| crystal | theory | remark | 0 K thermochemical limit for the reaction [eV] |
|---|---|---|---|
| gas-phase ion-pair formation e⁻ + BMe2(OPh) → BMe(OPh)⁺ + CH3⁻ + e⁻ | ωB97M-V//ωB97X-D3(BJ) | not checked against measurements | 10.04 |